DFT results

With r2SCAN meta-GGA, we obtain for hexagonal Cr2ZnN (space group P63/mmc, no. 194) a volumetric mass density of 6.59 g/cm^3, a formation energy with respect to competing phases of 97 meV per atom, an atomisation energy per atom of 3.69 eV atom⁻¹ and a density of states at the Fermi level of 0.34 per eV per atom.